Computed values

With r²SCAN+rVV10, we obtain for SiH2I2 on fully dehydroxylated α-quartz SiO2(0001), closed by siloxane bridges (not dissociated, surface concentration 0.70E14 cm-2) a d_min(Si_ads···O_surf), nonbonded of 3.27 Å, a largest I-Si bond length change upon adsorption of 0.007 Å and a largest Si-H bond length change upon adsorption of -0.002 Å.